First-principles data

The etch step (*Si)SiBr3 + HCl(g) → *SiH + SiBr3Cl(g) (HCl breaking the last Si-Si back bond) on hydrogen-terminated silicon (111) with one Si-H bond per top-layer atom (simulation cell of 1.15 nm²) was studied in HSE06-D3(BJ)//r2SCAN+rVV10 with a ωB97M-V cluster correction (remark: r2SCAN+rVV10 missed its lab check on barriers), where its forward barrier from the adsorbed state equals 2.48 eV, its ΔE‡ measured from the separated reactants equals 2.27 eV, its activation energy of the reverse reaction starting from the adsorbed products equals 2.85 eV and its effective barrier (largest energy rise from an earlier to a later state along the pathway, including desorption) equals 2.48 eV.
Within RPBE//r2SCAN+rVV10, the etch step (*O)SiF3 + H2(g) → *OH + SiHF3(g) (H2 breaking the last Si-O back bond; once the site has reacted with 2 HF) on amorphous SiO2 surface with a coverage of 4.1 OH/nm² (surface Si with pre-reaction bonds to F of 1.56, 1.57 and 1.57 Å and to O of 1.60 Å, of which the 1.60 Å one breaks, lateral cell area 1.45 nm²) (remark: r2SCAN+rVV10 missed its lab check on barriers; one patch of a glass that a learned potential made; one site of one small amorphous model; the surface is metastable, as it has a lower form) is found to have a forward barrier from the adsorbed state of 2.42 eV, a ΔE‡ measured from the separated reactants of 2.44 eV and an activation energy of the reverse reaction starting from the adsorbed products of 1.69 eV.